DFT results

compound & symmetry & expt. & theory & result \\
\hline
chalcopyrite AgAlS2 & I-42d & band gap = 3.13 eV (chalcopyrite) & HSE & calculated band-gap energy 3.2 eV \\
TiGeVO6 & P42nm & - & r2SCAN+U & Ti 3d electron count per atom (filled states) 1.8; mean energy of the filled titanium 3d states measured from the valence band edge -3.95 eV; Ge 4s electron count per atom (filled states) 0.6; mean energy of the filled germanium 4s states measured from the valence band edge -8.24 eV; Ge 4p electron count per atom (filled states) 0.9; mean energy of the filled germanium 4p states measured from the valence band edge -5.47 eV \\
BaTe3 & P-421m & - & r2SCAN+rVV10 & electron band mass 0.56 m_0 \\
CaNi4Cu & F-43m & - & r²SCAN & reflectance at a wavelength of 450 nm 60 %; reflectance at a wavelength of 550 nm 60 %; reflectance at a wavelength of 633 nm 60 %; reflectance at a wavelength of 650 nm 60 % \\
In2Bi & Immm & - & r2SCAN+rVV10 & Bi quadrupolar coupling magnitude 252 MHz; highest NQR transition frequency for Bi 39.0 MHz \\
potassium lithium rhenium bromide (KLiReBr6) & P-31c & - & r2SCAN+rVV10 & absolute local spin moment on Re including SOC 1.92 Bohr magnetons \\
strontium nitride (Sr3N2) & R-3c & - & r²SCAN & K/μ 2.15; longitudinal speed of sound 4.69 km/s; shear-wave speed c_s 2.51 km/s; average acoustic velocity 2.81 km/s; Debye temperature 296 K; amorphous limit of the lattice thermal conductivity 0.68 W/(m·K) \\
BaSrMnWO6 & F-43m & - & r2SCAN + spin-orbit coupling & magnetic anisotropy energy density -0.061 MJ/m³; E_MAE -0.051 meV per magnetic atom \\
ZnZrCl6 & P-31c & - & HSE & calculated minimum vertical gap between the valence and conduction bands 4.65 eV; calculated E_gap with SO coupling 4.60 eV \\
titanium vanadium sulfide (Ti3VS6) & R-3 & - & r²SCAN & V/N 18 A^3/atom \\
C7H8ClNO2 & P21/c & - & r2SCAN + spin-orbit coupling & hole-band spin splitting 0.00 meV; coefficient α of the SOC-induced valence-band spin splitting 0.00 eV Å; CB spin splitting 0.00 meV; spin-splitting coefficient α for conduction electrons 0.00 eV Å \\
MnHBr4 & P-1 & - & r2SCAN+U+rVV10 & manganese electric field gradient (V_zz) 0.28 ×10²¹ V/m²; η of the EFG at Mn 0.42; Mn quadrupolar coupling magnitude 2.26 MHz; highest NQR transition frequency for Mn 0.656 MHz; hydrogen electric field gradient (V_zz) 1.22 ×10²¹ V/m²; η of the EFG at H 0.01 \\
palladium tin silicide (Pd6Sn2Si) & P-62m & - & r²SCAN & formation energy per atom -0.6 eV/atom \\
KGaGeS4 & P21 & - & r2SCAN+rVV10 & K 3p electron count per atom (filled states) 6.0; mean energy of the filled potassium 3p states measured from the valence band edge -12.65 eV; Ga 4s electron count per atom (filled states) 0.9; mean energy of the filled gallium 4s states measured from the valence band edge -7.15 eV; Ga 4p electron count per atom (filled states) 1.7; Ge 4s electron count per atom (filled states) 1.2 \\
Ca5LaIn6 & Cmmm & - & r²SCAN & bulk resistivity times mean free path along the axis where the product is largest 21.0 ×10⁻¹⁶ Ω m² \\
calcium iridium phosphide (CaIr3P2) & C2/m & - & r²SCAN & Ir 5d electron count per atom (filled states) 8.0; barycentre of the filled part of the Ir 5d band referenced to the Fermi energy -3.33 eV; P 3p electron count per atom (filled states) 3.6; barycentre of the filled part of the P 3p band referenced to the Fermi energy -5.48 eV \\